DFT results

- K₂Cu₂Pt₃S₈ (C2/m): DFT-HSE06 calculated E_g (direct) 1.71 eV, calculated band gap with SOC 1.25 eV
- In3Ga5O12 (Ia-3d): DFT-HSE06 calculated E_g (direct) 3.39 eV, calculated band gap with SOC 3.39 eV
- LiCuO2 (P-1): r2SCAN+U+rVV10 calculated E_g (direct) 1.30 eV
- HfTe₄ (P2₁/m): DFT-HSE06 calculated E_g (direct) 0.74 eV, calculated band gap with SOC 0.41 eV
- HfPtSn (F-43m): DFT-HSE06 calculated E_g (direct) 2.47 eV, calculated band gap with SOC 1.14 eV
- K₂TeSe₂ (Cmc2₁): DFT-HSE06 calculated E_g (direct) 1.47 eV, calculated band gap with SOC 1.22 eV
- MgCd₂ZnTe₄ (I-4): DFT-HSE06 calculated E_g (direct) 2.14 eV, calculated band gap with SOC 1.85 eV
- Ba₂ScAlO₅ (P6₃/mmc): DFT-HSE06 calculated E_g (direct) 3.74 eV, volumetric mass density 5.00 g cm⁻³, energy above the lowest-energy combination of other phases -16 meV per atom